Calculated properties

Crystal	System	Method	Remark	Ground-state intrinsic atomic orbital (IAO) charge on the oxygen atom [e]
(001)-oriented monoclinic HfO₂ on amorphous SiO₂	O atom (bonded to 2 Hf at 1.90 to 1.99 Å with an angle of 116°; 3.6 Å from the defect's centre; 0.2 Å into the monoclinic HfO2 from the interface) at Y on Hf's site (charge -1; 0.9 Å into the monoclinic HfO2 from the interface) in a stack	hybrid DFT (HSE06)	one small model of the interface	-0.70